Computed values

crystal	space group	case	functional	net moment [μB per atom]
Gd3S2F4	I4/mmm	+3% axial strain along [001] at fixed cross-section	HSE06	2.34